crystal  case  method  remark  result
thermal ALD of Mo on Mo(111) from MoH2Cp2, then H2O  doses: 10 Pa for 2 s then 100 Pa for 10 s, with 5 s purges  a mean-field microkinetic model on rev-vdW-DF2 (worse than guessing on published processes)  this model missed its lab check; the precursor already loosens a ligand as it lands; the model has no sink for the precursor's carbon, so any that stays limits growth; saturation is unsure, as dense layers rebuild the surface; self-limited growth, with solid MoC favoured  net growth per cycle of molybdenum at a deposition temperature of 200 °C 1.3 atoms/nm²
thermal ALD of MoSi2 on Si-terminated hexagonal MoSi2(10-11) from MoBr4, then SiH4  doses: 10 Pa for 2 s then 100 Pa for 10 s, with 5 s purges  a mean-field microkinetic model on rev-vdW-DF2 (worse than guessing on published processes)  this model missed its lab check; growth from the precursor alone may be false; some by-products' volatility is assumed; saturation is unsure, as dense layers rebuild the surface; self-limited growth; the amount may depend on the film's assumed reach  net growth per cycle of molybdenum at a deposition temperature of 200 °C 6.7 atoms/nm²; net growth per cycle of silicon at a deposition temperature of 200 °C 13 atoms/nm²; net growth per cycle of molybdenum at a deposition temperature of 300 °C 16 atoms/nm²; net growth per cycle of silicon at a deposition temperature of 300 °C 32 atoms/nm²; net growth per cycle of molybdenum at a deposition temperature of 400 °C 17 atoms/nm²; net growth per cycle of silicon at a deposition temperature of 400 °C 35 atoms/nm²
thermal ALD of Mo2N on Mo/N-terminated β-Mo2N(001) from MoH2Cp2, then H2, then NH3  doses: 10 Pa for 2 s then 100 Pa for 10 s then 100 Pa for 10 s, with 5 s purges  a mean-field microkinetic model on rev-vdW-DF2 (worse than guessing on published processes)  this model missed its lab check; the model lacks some of a nitride's states, so a lack of growth may be false; the precursor already loosens a ligand as it lands; the model has no sink for the precursor's carbon, so any that stays limits growth; saturation is unsure, as dense layers rebuild the surface; self-limited growth, off the film's composition, with solid C favoured  net growth per cycle of molybdenum at a deposition temperature of 400 °C 0.31 atoms/nm²; net growth per cycle of nitrogen at a deposition temperature of 400 °C 0.31 atoms/nm²
thermal ALD of Mo5Si3 on Si-terminated Mo5Si3(110) from Mo(N(CH3)2)4, then SiCl4, then H2  doses: 10 Pa for 2 s then 100 Pa for 10 s then 100 Pa for 10 s, with 5 s purges  a mean-field microkinetic model on rev-vdW-DF2 (worse than guessing on published processes)  this model missed its lab check; growth from the precursor alone may be false; the model has no sink for the precursor's carbon, so any that stays limits growth; self-limited growth, off the film's composition, with solid C favoured; the precursor alone deposits more if its residues can form a compound; growth that counts as self-limited may still rise with the dose  net growth per cycle of molybdenum at a deposition temperature of 300 °C 0.91 atoms/nm²; net growth per cycle of silicon at a deposition temperature of 300 °C 0.0068 atoms/nm²; net growth per cycle of molybdenum at a deposition temperature of 400 °C 6.2 atoms/nm²; net growth per cycle of silicon at a deposition temperature of 400 °C 0.20 atoms/nm²